First-principles data

Formula	Space group	Case	Method	Remark	Energy above its best site at the step [eV]
Ir	Fm-3m	adsorbed atomic C on the (111) surface, unreconstructed, with the B step (close-packed, with a triangular microfacet), on the vicinal (332) surface with terraces 12.5 Å wide, one C per 8.1 Å of step, with C at the step, in an fcc hollow, bonded to 2 Ir of the terrace and 1 Ir of the step's foot	PBEsol	not checked against measurements; on a coarse k-mesh; may be a saddle	0.94